Computed values

[PET-OMAD-S (machine-learned potential)] tetragonal CaInN (space group P4/nmm, No. 129): incompressibility = 76 GPa
[optB88-vdW] rhombohedral ScInS2 (space group R-3m, No. 166): incompressibility = 53 GPa
[PET-MAD-S 1.6 (machine-learned potential)] monoclinic In3GaN3Sb (space group Pm, No. 6): incompressibility = 67 GPa
[DFT-PBEsol] Ga5P4As (space group I-4m2): incompressibility = 82 GPa
[DFT-PBEsol] monoclinic Ag4HfTe3S (space group Cm, No. 8): incompressibility = 47 GPa
[PET-OMAD-S (machine-learned potential)] YCuAu2 (space group P4/mmm): incompressibility = 106 GPa
[PET-MAD-S 1.6 (machine-learned potential)] trigonal Al3AsSb2 (space group P3m1, No. 156): incompressibility = 55 GPa
[PET-OMAD-S (machine-learned potential)] La3SnP4 (space group Pm-3m): incompressibility = 74 GPa
[DFT-r2SCAN] WC-type MoN: incompressibility = 370 GPa; vs experimental value: MoN (δ, hexagonal): bulk modulus = 345 GPa
[DFT-PBEsol] trigonal Ba2CN2F2 (space group P-3m1, No. 164): incompressibility = 56 GPa
[DFT-PBEsol] NaLi2S9 (space group Imm2): incompressibility = 24 GPa
[DFT-PBEsol] Cu2HfP2 (space group P-3m1): incompressibility = 149 GPa
[DFT (LDA)] trigonal PbAg2S2 (space group P-3m1, No. 164): incompressibility = 79 GPa
[DFT-HSE06] orthorhombic Sc2NiSb (space group Amm2, No. 38): incompressibility = 95 GPa
[DFT-PBEsol] rhombohedral Sr2RhGa (space group R3m, No. 160): incompressibility = 27 GPa
[SevenNet-l3i5 (machine-learned potential)] orthorhombic RbLi2F3 (space group Immm, No. 71): incompressibility = 42 GPa